We ran Tersoff (force field) on 3C-SiC (+1.2% [001] uniaxial strain) and found that its energy relative to the unstrained cell is 1.672 meV/atom and its uniaxial stress, positive in tension is 4.557 GPa. We ran r2SCAN on Al₂PBi (space group P3m1) (biaxially strained by +2.4% in the (112̄0) plane) and found that its energy relative to the unstrained cell is 11.12 meV/atom and its mean in-plane stress, positive in tension is 2.875 GPa. When Sb₂SSeTe (space group R3m) (biaxially strained by +1.5% in the (0001) plane) is calculated with PET-MAD-S 1.6+D3(BJ) (machine-learned potential), the energy relative to the unstrained cell is 2.814 meV/atom and the mean in-plane stress, positive in tension is 1.093 GPa. When Ta2NbV3N6 (space group P-6) (+3% biaxial strain in the (0001) plane) is calculated with PBEsol, the energy relative to the unstrained cell is 37.45 meV/atom and the mean in-plane stress, positive in tension is 18.84 GPa.